Within r2SCAN+rVV10, ordered CaBr₀.₅Cl₁.₅ in C2/m, no. 12 is found to have an in-plane m_e* of 0.85 m_0, a density of states effective mass for electrons of 1.7 m_0, a N_C (300 K) of 5.7e+19 cm^-3, an energy distance from the lowest conduction band to the next of 0.29 eV, an effective hole mass of 2.4 m_0 and an in-plane hole effective mass of 3.4 m_0. Within r²SCAN, Pd₅SbAs in P4/mmm, no. 123 is found to have a product of resistivity and electron mean free path along the least favourable axis of 14.2 ×10⁻¹⁶ Ω m². Within r2SCAN+rVV10, thallium yttrium indium iodide (Tl₂YInI₆) in R3, no. 146 is found to have a theoretical energy band gap of 2.6 eV. VC₁₀N₂H₈F₃ in I222, no. 23 was studied in r2SCAN+rVV10, where its in-plane m_e* equals 8.3 m_0, its density of states effective mass for electrons equals 14 m_0, its N_C (300 K) equals 1.3e+21 cm^-3, its splitting between the lowest CB and the next like-spin CB equals 0.00 eV, its density-of-states mass m_d* for holes equals 25 m_0 and its effective density of states in the valence band at 300 K equals 3.1e+21 cm^-3. Within r2SCAN+rVV10, potassium copper indium chloride (KCuInCl₅) in C2/c, no. 15 is found to have a V/N of 26 Å³ per atom. tantalum aluminum silicide (Ta₆AlSi) in Pm3̄, no. 200 was studied in r²SCAN, where its compression modulus equals 195 GPa. barium magnesium zinc germanide (Ba₂MgZn₃Ge₄) in P4̄m2, no. 115 was studied in r²SCAN, where its number of electrons in occupied 5p states per Ba atom equals 6.0, its centroid of the occupied Ba 5p PDOS (E_F = 0) equals -13.46 eV, its number of electrons in occupied 3d states per Zn atom equals 10, its centroid of the occupied Zn 3d PDOS (E_F = 0) equals -7.40 eV, its number of electrons in occupied 4s states per Ge atom equals 1.7 and its centroid of the occupied Ge 4s PDOS (E_F = 0) equals -8.16 eV. yttrium nickel germanide (Y₃Ni₂Ge₃) in Cmcm, no. 63 was studied in r²SCAN, where its V/N equals 19 Å³ per atom. Within r²SCAN, thallium calcium gallium oxide (TlCaGaO₄) in Cmcm, no. 63 is found to have a hole effective mass along [100] of 1.1 m_0, a hole effective mass along the c axis of 9.4 m_0 and a hole effective mass along the b axis of 16 m_0. NiAs-type AlAs was studied in HSE, where its theoretical energy band gap equals 0.0 eV. When AlAs (F-43m) is measured, the band gap is 2.16 eV (298 K). Within r2SCAN+rVV10, C₁₅H₁₁ClN₂O₃ in P1̄, no. 2 is found to have a m_e* at 9° from the (100) plane normal of 4.1 m_0, an electron effective mass along a direction 7° from [011̄] of 12 m_0 and an electron effective mass along a direction 7° from [011] of 39 m_0. Within r2SCAN+rVV10, La₄N₂Se₃ in C2/m, no. 12 is found to have a hole mass 17° off the ab-plane normal of 1.0 m_0, a hole effective mass along the b axis of 1.5 m_0 and a hole eff. mass (17° from a) of 4.6 m_0. Within r2SCAN+U, strontium manganese fluoride (SrMnF₅) in C2/c, no. 15 is found to have a magnetic transition temperature from mean-field theory (MFT) of 96 K, a Curie–Weiss temperature of -95 K, a bandwidth of the spin-wave dispersion of 12 meV, a highest magnon speed of 7.6 km/s and a lowest spin-wave speed c_min of 0.12 km/s. Within r2SCAN+U shifted to the HSE06 gap, manganese chromium oxide (MnCr₃O₈) in Cmc2₁, no. 36 is found to have a refractive index in the long-wavelength limit of 2.68, an optical permittivity ε_opt of 7.17, a n at 589 nm of 3.36, a long-wavelength Δn of 0.451, a birefringence at 589 nm of 1.024 and an optical absorption edge at 1 μm⁻¹ (direct transitions only) of 2.16 eV. the Sr-Ir-Au compound Sr₆IrAu₃ in P2₁/c, no. 14 was studied in r²SCAN, where its product of resistivity and electron mean free path along the least favourable axis equals 113 ×10⁻¹⁶ Ω m². Within r²SCAN, RhIn6Ge2 in P-62m is found to have a number of electrons in occupied 4d states per Rh atom of 8.5, a centroid of the occupied Rh 4d PDOS (E_F = 0) of -2.51 eV, a number of electrons in occupied 5s states per In atom of 1.2, a centroid of the occupied In 5s PDOS (E_F = 0) of -5.03 eV, a number of electrons in occupied 5p states per In atom of 1.7 and a centroid of the occupied In 5p PDOS (E_F = 0) of -4.09 eV. Within r²SCAN, the Ca-Rh-Cu compound CaRhCu₄ in F4̄3m, no. 216 (remark: metallic, and in good metals electrons carry most of the heat) is found to have an electronic heat conductivity λ_e at 300 K by the Wiedemann–Franz–Lorenz law of 32 W/mK, a bulk modulus divided by modulus of rigidity of 2.51, a longitudinal sound velocity v_L of 4.92 km/s, a transverse sound velocity of 2.51 km/s, an average elastic wave velocity v_m of 2.81 km/s, a Debye temperature of 347 K and a minimum lattice thermal conductivity of 0.95 W/mK. Within HSE, Zn2NiF6 in C2/m is found to have a theoretical energy band gap of 5.9 eV. BaIrSbO₆ in P312, no. 149 was studied in r²SCAN, where its number of electrons in occupied 5p states per Sb atom equals 1.0, its mean energy of the filled antimony 5p states measured from the valence band edge equals -5.71 eV, its number of electrons in occupied 2p states per O atom equals 5.0 and its mean energy of the filled oxygen 2p states measured from the valence band edge equals -3.77 eV. Within HSE, cesium iridium silver hydride (Cs₂IrAgH₆) in P3̄m1, no. 164 is found to have a theoretical direct band gap of 4.36 eV, a theoretical E_g (with SOC) of 4.13 eV and a theoretical lowest direct energy gap with spin–orbit effects of 4.18 eV. Within r²SCAN, titanium niobium phosphide (Ti₂NbP₂) in P4/mbm, no. 127 is found to have a nearest-neighbour Nb–P distance of 2.54 Å and a nearest-neighbour Ti–P distance of 2.54 Å. Within r²SCAN, Sc₄BiSbN in Cmcm, no. 63 (remark: metallic, and in good metals electrons carry most of the heat) is found to have a bulk modulus divided by modulus of rigidity of 1.97, a longitudinal sound velocity v_L of 4.88 km/s, a transverse sound velocity of 2.68 km/s, an average elastic wave velocity v_m of 2.99 km/s, a Debye temperature of 325 K and a minimum lattice thermal conductivity of 0.76 W/mK. Within r2SCAN+U, barium chromium tantalum oxide (Ba₃Cr₂TaO₉) in Ama2, no. 40 is found to have a V/N of 13 Å³ per atom. Ca2Pt2Cu in C2/c was studied in r²SCAN, where its V/N equals 20 Å³ per atom.